First-principles data

α-cristobalite SiO2(101) with 4.9 single silanols per nm², reaction O-GaMe2* + iPrOH → O-GaMe(OiPr)* + CH4 (co-reactant's ligand exchange; following O-H* + GaMe3 → O-GaMe2* + CH4; the grafted Ga is bonded to one O and one OH of the surface), 1.63 nm² cell by r²SCAN+rVV10 -> vacuum-aligned highest occupied eigenvalue of the slab in the final state without any gas-phase product -6.82 eV, post-reaction slab LUMO (vs. vacuum, any volatile product removed) -1.14 eV, shift in the cell's dipole toward the vacuum after the step and purge of any gaseous product, referenced to the pre-step surface 0.44 e Å